Formula  Space group  Case  Method  Remark  Result
a-InGaZnO4 (cooling rate 270 K/ps)  -  O atom (neighbours In at 2.06 Å (which has 5 O), In at 2.06 Å (5 O), In at 2.10 Å (5 O); 3.3 Å from the defect) at an O vacancy (charge 0; the missing O was bonded to 2 In and 1 Ga; nearest metals Ga at 1.6 Å, In at 1.7 Å, In at 2.5 Å, In at 3.5 Å and In at 3.5 Å)  r2SCAN with half a core hole  such values missed their lab check; a learned potential made the glass  shift in the O K-edge absorption threshold with respect to the same atom without the defect -0.02 eV; centre-of-gravity shift of the O K-edge absorption spectrum with respect to the same atom in the defect-free cell 0.05 eV
alpha-quartz SiO2  P3221  B on Si's site next to Sn on Si's site, charge 0, spin 1/2, about C1 symmetry, nucleus: Si with 4 O at 1.60 to 1.65 Å, 3.11 Å from the atom with the most spin  r2SCAN on HSE06 geometries  -  site spin magnetisation (Voronoi-cell integration) -0.003 electrons